Simulation summary

With DFT (r2SCAN), we obtain for TaNbCN in P31m, #157 a density of states within about 0.4 eV of the Fermi energy of 0.491 states/eV per atom.

With vdW-DF, we obtain for RuIrO$_{4}$ in P2$_{1}$/c, #14 (-4.5% biaxial (001) strain at constant perpendicular cell length) a density of states within about 0.4 eV of the Fermi energy of 0.515 states/eV per atom.

Calculations on Ti$_{3}$NbCo$_{8}$ in R3m, #160 ((11$\bar{2}$0)-plane biaxial strain: +3%) with DFT-PBEsol (remark: doubtful) yield a density of states within about 0.4 eV of the Fermi energy of 1.522 states/eV per atom.

Calculations on Sr3Nb2ZrO9 in P-3m1 with WC yield a density of states within about 0.4 eV of the Fermi energy of 0.220 states/eV per atom.

Calculations on V4GaS8 in F-43m (+2.4% uniaxial strain along [001]) with DFT (LDA) (remark: doubtful: the average over energy may be far from the value at the Fermi level itself, and can even change the other way) yield a density of states within about 0.4 eV of the Fermi energy of 0.507 states/eV per atom and a spin polarization P close to the Fermi level of -13.80 %.

Calculations on W3Co8Al in R3m with DFT-PBE yield a density of states within about 0.4 eV of the Fermi energy of 1.399 states/eV per atom, a spin polarization P close to the Fermi level of -22.86 % and a maximum spin magnetic moment on a single atom of 0.910 μB.

Calculations on W2Sn3S5Se5 in P3m1 with r²SCAN+rVV10 yield a density of states within about 0.4 eV of the Fermi energy of 0.262 states/eV per atom.

With DFT-PBEsol, we obtain for Ru$_{3}$AuAlB$_{7}$ in Pm, #6 ((001)-plane biaxial strain: -1%) a density of states within about 0.4 eV of the Fermi energy of 0.263 states/eV per atom and an average of the two in-plane principal stresses (tension taken as positive) of -2.557 GPa.

Calculations on MnFeNi$_{2}$ in Pmmm, #47 (+3.38% [001]/[010] shear strain) with DFT-PBEsol yield a density of states within about 0.4 eV of the Fermi energy of 0.964 states/eV per atom, a maximum spin magnetic moment on a single atom of 2.841 μB, an E(ε) − E(0) of 6.054 meV atom⁻¹ and a τ$_{shear}$ of 5.266 GPa.

With DFT (r2SCAN), we obtain for HfZr$_{2}$N$_{3}$ in P$\bar{3}$m1, #164 (uniaxially strained by +1% along [11$\bar{2}$0], zero transverse strain) a density of states within about 0.4 eV of the Fermi energy of 0.250 states/eV per atom, an E(ε) − E(0) of 1.808 meV atom⁻¹ and a uniaxial stress (tension positive) of 5.052 GPa.

With DFT-PBEsol, we obtain for W$_{5}$Ge$_{4}$Si$_{6}$ in Cm, #8 ((001)-plane biaxial strain: -1%) a density of states within about 0.4 eV of the Fermi energy of 0.177 states/eV per atom, an E(ε) − E(0) of 4.616 meV atom⁻¹ and an average of the two in-plane principal stresses (tension taken as positive) of -5.379 GPa.

With DFT (LDA), we obtain for Sr$_{2}$CaPb$_{3}$O$_{9}$ in Cmmm, #65 (remark: doubtful) a density of states within about 0.4 eV of the Fermi energy of 0.059 states/eV per atom.

Calculations on RuCuAl$_{2}$ in Cmmm, #65 ((100)-plane biaxial strain: -1.5%) with DFT-PBE yield a density of states within about 0.4 eV of the Fermi energy of 0.304 states/eV per atom.

With DFT (r2SCAN), we obtain for Nb4CN3 in P-3m1 a density of states within about 0.4 eV of the Fermi energy of 0.380 states/eV per atom and an energy relative to the P$\bar{6}$m2 ordering of -65.39 meV atom⁻¹.

Calculations on RbZrFeAs$_{2}$ in I$\bar{4}$m2, #119 (spin-polarized, FM) with DFT-PBEsol yield a density of states within about 0.4 eV of the Fermi energy of 0.549 states/eV per atom, a spin polarization P close to the Fermi level of -80.85 % and a maximum spin magnetic moment on a single atom of 2.727 μB.

Calculations on La2NiIn5Ga5 in I-4m2 with AM05 yield a density of states within about 0.4 eV of the Fermi energy of 0.384 states/eV per atom.